DFT results

When intermetallic La₂Au (Pnma) (structure optimized with r2SCAN, axes chosen so that c > a > b) is calculated with r²SCAN, the G/A (ballistic) across (111) is 0.396 ×10¹⁵ S/m².
When C15 ZrMo₂ is calculated with HSE06 (remark: not checked against measurements), the G/A (ballistic) across (001) is 0.576 ×10¹⁵ S/m², the G/A (ballistic) across (110) is 0.583 ×10¹⁵ S/m², the G/A (ballistic) across (111) is 0.571 ×10¹⁵ S/m² and the orientation-averaged ballistic conductance per unit area is 0.581 ×10¹⁵ S/m².
We ran PBEsol on C36 NbZn₂ (cell and coordinates from the r²SCAN meta-GGA) and found that its G/A (ballistic) across (0001) is 0.233 ×10¹⁵ S/m², its G/A (ballistic) across (101̄0) is 0.227 ×10¹⁵ S/m², its G/A (ballistic) across (112̄0) is 0.232 ×10¹⁵ S/m² and its G/A (ballistic) across (101̄1) is 0.228 ×10¹⁵ S/m².
We ran r2SCAN+SOC on Ca4Ni4Ge3 (Cmcm) (r2SCAN structure, axes a < b < c) and found that its G/A (ballistic) across (001) is 0.297 ×10¹⁵ S/m², its G/A (ballistic) across (100) is 0.506 ×10¹⁵ S/m², its G/A (ballistic) across (010) is 0.0851 ×10¹⁵ S/m², its G/A (ballistic) across (110) is 0.473 ×10¹⁵ S/m², its G/A (ballistic) across (101) is 0.508 ×10¹⁵ S/m² and its G/A (ballistic) across (011) is 0.167 ×10¹⁵ S/m².